DFT results

Mo1 W1 (No. 65) ((001) biaxial strain, ε = -1.5%) was studied in PET-OMat-S (machine-learned potential), where its strain energy E$_s$ equals 10.83 meV per atom and its average in-plane stress (tensile positive) equals -7.484 GPa.